NaSrPbLaTi4O12 (space group P-42m) by MACE-MPA-0 (machine-learned potential) => highest Gamma-point phonon wavenumber of the calculated cell 789.4 cm^-1
HfO2(010) surface (space group P21212), 7.7 Å thick film by HSEsol => ionization potential 4.75 eV
AuAlSb4O12 (space group P2/m), v_Sb (q = 0) (site 1 of 2), relative to the pure elements, supercell of 36 atoms by PBEsol (remark: doubtful: it includes the strain energy of another functional's geometry) => defect formation enthalpy ΔHf 5.87 eV
ReSTe (space group I-4m2), neutral Re vacancy, 24-atom cell, from the pure elements by PBE => defect formation enthalpy ΔHf 2.19 eV
SnPtS3Se (space group P3m1), I_Se, ε_biaxial = -0.8%, strain plane (0001) in the ordered-cell basis, doping level 1/4 by r2SCAN+D3(BJ) => calculated widest DOS gap near the Fermi level EF 0.966 eV, calculated gap between the highest occupied and lowest unoccupied levels 0.000 eV
LaGa2, slab cut parallel to the (10-11) plane, t ≈ 9 Å, outermost Ga atoms replaced with Pd by PBE => electronic density of states near the Fermi level (within about 0.2 eV) 0.829 states/eV per atom
Ga2BAs3(11-20) surface (space group P3m1), 7.7 Å thick film by PBEsol (remark: doubtful: it includes the strain energy of another functional's geometry) => surface energy σ 0.52 J m⁻²
GeSb2Te4 (space group R3m), atomically thin sheet, 1 monolayer by LDA => cleaving energy 0.33 J m⁻²